Calculated properties

Q: What does r²SCAN+SOC give for a neutral Cu-on-Al antisite defect in cubic RhCuAl2 [Fm-3m] (32 atoms per supercell)?
A: The electronic DOS in a window of about ±0.4 eV centered on the Fermi energy is 0.354 states/eV per atom.

Q: What does LDA+U give for a trigonal CdCo2F6(10-10) slab [P-31m] (slab thickness = 17.9 Å)?
A: The max. atomic spin moment ms is 2.757 μB.